Simulation summary

compound; space group; case; functional; remark; electron effective mass [m_e]
Ti2RuNiBi2; I-42d; -; DFT (PBEsol); -; 0.91
MgMnSe₂; P4̄m2; (001) plane strained biaxially by +2%; mTASK; doubtful: the cells may be in different spin or electronic states, so their differences needn't come from the stated change; 0.22
MgCdS₂; P3m1; +2% biaxial strain parallel to (101̄0), zero out-of-plane strain; GLLB-SC; -; 0.24
AlVO₄ (aluminum vanadate); I4₁/amd; -; MS2; -; 2.90